When a rearranged form of amorphous Al2O3 with OH, after adsorbing 0.9 HCl per nm² (1.11 nm² cell) is calculated with RPBE//r2SCAN+rVV10 (remark: a rebuilt layer, which a real surface needn't reach; one patch of a glass that a learned potential made), the shift of the vacuum level from the unmodified surface (against the potential deep in the slab) is 0.18 eV.
We ran RPBE//r2SCAN+rVV10 on diamond(111), with one H on each top C atom, after adsorbing 1.1 O per nm² (simulation cell with a 0.88 nm² cross-section parallel to the surface) (remark: r2SCAN+rVV10 missed its lab check on level shifts) and found that its shift of the vacuum level from the unmodified surface (against the potential deep in the slab) is 0.13 eV.